The (10-10) surface of Zr6CO2 (P-31m, trigonal) (film thickness 9.7 Å) was studied in HSE, where its calculated bandgap energy equals 0.00 eV.